Computed values

Calculations on Ta4N3 (space group I4/mmm) with r2SCAN meta-GGA yield a theoretical energy band gap of 0.0 eV.
With mBJ, we obtain for Bi₃CuO₆ (space group P2/m, no. 10) (remark: doubtful) an electron band mass of 1.97 m_0.